First-principles data

When substitutional sulfur on the carbon site in 4H-silicon carbide (4H polytype, charge +1, spin 1/2, on the hexagonal site of C, about Cs symmetry, nucleus: Si with 4 C at 1.88 to 1.89 Å, 2.71 Å from the atom with the most spin, mean of 2 alike) is calculated with PBEsol on HSE06 geometries, the integrated spin magnetization in the atom's Voronoi volume is 0.044 electrons. We ran DFT-HSE06 on the yttrium-lithium pair (Y_{Hf}–Liᵢ) in monoclinic hafnium oxide (P2₁/c) (charge +1, spin 1/2, about C1 symmetry, nucleus: Y with 7 O at 2.16 to 2.35 Å, part of the defect, 2.28 Å from the atom with the most spin) (remark: a lower, rearranged state exists) and found that its integrated spin magnetization in the atom's Voronoi volume is -0.004 electrons, its l = 0 projected spin population in the atom's PAW sphere is -0.001 electrons, its net p-electron spin within the atom's projector augmented-wave sphere is -0.003 electrons, its N_d↑ − N_d↓ in the atom's PAW sphere is -0.007 electrons and its f-orbital spin population in the atom's PAW sphere is 0.001 electrons.